Simulation summary

[HSE06] La2MgPtO6 (P21/c): computed direct gap Eg^dir = 3.97 eV, crystal density = 7.94 g/cm^3, E_compound − E_competing phases = -59 meV atom⁻¹
[r²SCAN+rVV10] Mn₃CuCl₈ (C2/m): crystal density = 3.25 g/cm^3, E_compound − E_competing phases = 20 meV atom⁻¹, crystal binding energy relative to isolated atoms = 3.50 eV atom⁻¹